Calculated properties

crystal  symmetry  case  theory  remark  result
thermal atomic layer deposition of Ni2Si on the Ni-terminated (100) surface of δ-Ni2Si (lattice parameters b < a < c) by sequential exposure to NiCl2 and SiH2Cl2  -  doses: 10 Pa for 2 s then 100 Pa for 10 s, with 5 s purges  a mean-field microkinetic model on rev-vdW-DF2 (worse than guessing on published processes)  this model missed its lab check; growth from the precursor alone may be false; some by-products' volatility is assumed; saturation is unsure, as dense layers rebuild the surface; by-products leave only because the model's crowding weakens their binding; self-limited growth, off the film's composition; the amount may depend on the film's assumed reach; growth may be false, as a reactant would probably just condense  net growth per cycle (GPC) of Ni at 100 °C 11 atoms/nm²; net growth per cycle (GPC) of Si at 100 °C 22 atoms/nm²; net growth per cycle (GPC) of Ni at 200 °C 30 atoms/nm²; net growth per cycle (GPC) of Si at 200 °C 59 atoms/nm²
monoclinic hafnia  P2_1/c  hafnium self-interstitial (Hf_i), charge +3, spin 1/2, about C1 symmetry, nucleus: Hf with 7 O at 2.00 to 2.33 Å and 1 Hf at 2.56 Å, 2.56 Å from the atom with the most spin  r2SCAN on HSE06 geometries  hardly checked against measurements for such a metal; the orbital term is left out, and may be large; the isotropic part lacks core polarization  ¹⁷⁷Hf Fermi contact hyperfine interaction 18.5 MHz; b(¹⁷⁷Hf) in A∥ = a + 2b 12.8 MHz